Calculated properties

compound  space group  method  remark  transverse sound velocity v$_t$ of the polycrystalline aggregate [km s⁻¹]  Debye temperature (elastic) [K]
W$_5$Al  C2/m, No. 12  DFT (PBEsol)  -  2.750  366.6
Li$_3$AlGa$_2$S$_6$  Cm, No. 8  DFT (PBEsol)  -  2.222  287.4
Al$_7$P$_4$As$_3$  R3, No. 146  DFT (PBEsol)  -  3.804  453.6
La$_2$CeIn$_2$  Immm, No. 71  PET-OMat-S (machine-learned potential)  doubtful: it relaxed to a cell whose proportions differ from the given one's by over 8%  1.633  169.5
ScInGaCrO6  R3  DFT (PBEsol)  -  3.764  566.9
Ta$_5$MoIr$_6$  Pm, No. 6  MACE-MPA-0 (machine-learned potential)  -  2.294  304.8
Hf$_2$Bi$_3$Sb$_3$  Cm, No. 8  PET-OMat-S (machine-learned potential)  -  1.528  170.2
Cd4HgSeTe4  P1  PET-MAD-S 1.6 (machine-learned potential)  -  1.458  150.7